1. Nb2Ru6VZn3 [Immm]: LDA (VWN) (remark: doubtful: it includes the strain energy of another functional's geometry) enthalpy of mixing ΔH_mix from the Fm-3m end members NbRu2Zn and VRu2Zn 3.307 meV atom⁻¹